{"compound": "Tl₃OCl", "space_group": "C2/m, #12", "method": "rVV10", "G_VRH [GPa]": 8.39, "VRH Young's modulus [GPa]": 22.79, "Voigt-Reuss-Hill Poisson ratio ν_VRH": 0.358, "vL (polycrystal) [km s⁻¹]": 2.119, "isotropic aggregate VS [km s⁻¹]": 0.996}
{"compound": "B3 aluminum arsenide", "method": "r²SCAN", "G_VRH [GPa]": 45.19, "VRH Young's modulus [GPa]": 113.3, "elastic stiffness constant C11 [GPa]": 117.5, "elastic stiffness constant C12 [GPa]": 56.01, "elastic stiffness constant C44 [GPa]": 58.50, "lab value": "shear modulus = 42.4 GPa, Young's modulus = 116 GPa, C11 = 120.5 GPa (cubic, 298 K), C12 = 57.5 GPa (zincblende), C44 = 57.2 GPa (zinc blende, 300 K)"}
{"compound": "Zr2TiS3H3Br3", "space_group": "Cm", "method": "PET-OMat-S+D3(BJ) (machine-learned potential)", "G_VRH [GPa]": 28.11, "VRH Young's modulus [GPa]": 71.14, "highest Γ-point phonon frequency of the simulation cell [cm⁻¹]": 1321, "ZrSHBr–TiSHBr mixing energy (R3m endmembers as reference) [meV/atom]": 12.65, "Voigt-Reuss-Hill Poisson ratio ν_VRH": 0.265}
{"compound": "Pd₃Ni₃Ge₂Si", "space_group": "P6̄2m, #189", "method": "MACE-MPA-0 (machine-learned potential)", "G_VRH [GPa]": 55.65, "VRH Young's modulus [GPa]": 149.7, "elastic stiffness constant C11 [GPa]": 235.1, "elastic stiffness constant C12 [GPa]": 115.9, "elastic stiffness constant C13 [GPa]": 139.2, "elastic stiffness constant C33 [GPa]": 190.4}